Crystal  Case  Functional  Remark  Change in formation energy at a hydrostatic volume change of -1.5% (charge 0) [meV]  Change in formation energy at a hydrostatic volume change of +1.5% (charge 0) [meV]  Change in formation energy at -2% biaxial strain in the (001) plane (charge 0) [meV]  Change in formation energy at +2% biaxial strain in the (001) plane (charge 0) [meV]  Change in formation energy at -1% strain under uniaxial stress along [100] in the most favourable orientation (charge 0) [meV]  Change in formation energy at +1% strain under uniaxial stress along [100] in the most favourable orientation (charge 0) [meV]
4H-silicon carbide  (Ti(Si)–P(C)) defect complex, most stable geometry for each charge state  HSE06 hybrid DFT  not checked against measurements  366  -358  1144  -1101  206  -237